Calculations on a Cl atom (bonded to Al; one of 3 alike) of intact adsorbed AlCl3 on hydroxyl-free, siloxane-reconstructed α-quartz SiO2(0001) surface (at a coverage of 0.70/nm²) with HSE06 ΔSCF on r2SCAN+rVV10 geometries (remark: not checked against measurements) yield a core-level Cl 2p3/2 binding-energy shift (relative to Cl bonded to Al in gaseous AlCl3) of -1.93 eV. Calculations on a Cl atom (bonded to Nb; Cl-Nb 2.37 Å) of intact adsorbed NbCl5 on clean α-Al2O3(0001) (at a coverage of 0.73/nm²) with PBEsol ΔSCF on r2SCAN+rVV10 geometries (remark: not checked against measurements; at best metastable, as a reacted form is lower; less sure, as electrons probably drifted into a level that the hole pulls down) yield a core-level Cl 2p3/2 binding-energy shift (relative to Cl bonded to Nb in gaseous NbCl5, a mean over 5 such atoms) of -2.44 eV. Calculations on a Cl atom (bonded to P, and to Hf of the surface; one of 2 alike) of intact adsorbed PCl3 on hydroxylated monoclinic HfO2(-111), with 2.3 terminal OH and 2.3 bridging OH per nm² (coverage 0.76 per nm²) with r2SCAN ΔSCF on r2SCAN+rVV10 geometries (remark: not checked against measurements; at best metastable, as a reacted form is lower) yield a core-level Cl 2p3/2 binding-energy shift (relative to Cl bonded to P in gaseous PCl3) of -0.86 eV, an initial-state part of the Cl 2p3/2 shift (relative to Cl bonded to P in gaseous PCl3) of 0.55 eV and a final-state (screening) part of the Cl 2p3/2 shift (relative to Cl bonded to P in gaseous PCl3) of -1.41 eV.